First-principles data

r²SCAN run on CoCu (space group P-6m2, no. 187), -2.4% biaxial strain in the (11-20) plane finished: N(E) within ~0.2 eV of E_F = 0.609 states/eV per atom, Fermi velocity averaged over the Fermi surface = 4.774 10⁵ m/s, spin polarization around the Fermi energy = -54.59 %, max. atomic spin moment m_s = 1.926 μB